| Compound | Symmetry | Theory | First-step Na extraction capacity [mAh/g] | Gravimetric sodium storage capacity in the initial reduction step [mAh/g] |
|---|---|---|---|---|
| triclinic NaGdBr3Cl | #2 | r²SCAN+rVV10 | 59 | 20 |